Computed values

A surface Si atom (bonded to H and 2 Si, and to C of the adsorbate; 1.4 Å below the adsorbate-free surface's top heavy atom) beside reacted C2H4 (inserted into a surface Si-Si bond) on (OH + H)/Si(100)-(2×1) (one pair per dimer, all OH on one side of the row) (coverage 0.85 × 10¹⁴ cm⁻²) was studied in r2SCAN ΔSCF on r2SCAN+rVV10 geometries (remark: other products may be lower), where its core-level Si 2p3/2 binding energy (from the vacuum level of the adsorbate-free surface, calibrated to one measured line) equals 103.98 eV, its core-level Si 2p3/2 binding-energy shift (relative to the substrate's own line) equals 0.41 eV, its initial-state part of the Si 2p3/2 shift (relative to the substrate's own line) equals -0.10 eV and its final-state (screening) part of the Si 2p3/2 shift (relative to the substrate's own line) equals 0.51 eV.

A Si atom (in C3H9Si; bonded to 3 C, and to 2 Cu of the surface) of the adsorbed product of the step SiMe3(NMe2) → SiMe3* + NMe2* on bare Cu(100) (coverage 0.99 per nm²) was studied in r2SCAN ΔSCF on r2SCAN+rVV10 geometries (remark: its lab check passed, but had no case like this; the product may have lower forms), where its core-level Si 2p3/2 binding energy (from the Fermi level, calibrated to one measured line) equals 99.60 eV.